Calculated properties

Calculations on ordered In0.8Ga0.2P0.8As0.2 (010) in Imm2, orthorhombic (8.2 Å thin film) with HSE06 yield a calculated direct gap Eg,dir of 1.854 eV. With HISS, we obtain for Cs2PoAt6 (111) in Fm-3m, cubic (13.8 Å thin film) a calculated direct gap Eg,dir of 2.091 eV. With HSE06, we obtain for KAsF6 (001) in C2/m, monoclinic (4.2 Å thin film) a calculated direct gap Eg,dir of 8.629 eV. Calculations on K2Pd3Te4 (001) in Fmmm, orthorhombic (6.7 Å thin film) with PBEsol yield a calculated direct gap Eg,dir of 0.778 eV. With HISS, we obtain for YSc2N3 (100) in Pmmn, orthorhombic (6.5 Å thin film) a calculated direct gap Eg,dir of 2.322 eV. With HISS, we obtain for a two-dimensional structure of ordered Sn0.6Ge0.4SSe in Cm, monoclinic (N = 2 layers) a calculated direct gap Eg,dir of 1.157 eV. Calculations on a two-dimensional structure of MgGa2Te4 in R-3m, rhombohedral (1-layer) with HISS yield a calculated direct gap Eg,dir of 1.224 eV. With HSE06, we obtain for Sn2Te5 (100) in C2/m, monoclinic (11.7 Å thin film) a calculated direct gap Eg,dir of 1.350 eV.